compound	theory	remark	dissociation energy at 0 K [eV]
the gas-phase dissociation PbO⁺ → Pb + O⁺	ωB97M-V//ωB97X-D3(BJ)	not checked against measurements; unsure, as CCSD(T) disagrees; an atom's spin-orbit lowering may be too small	8.69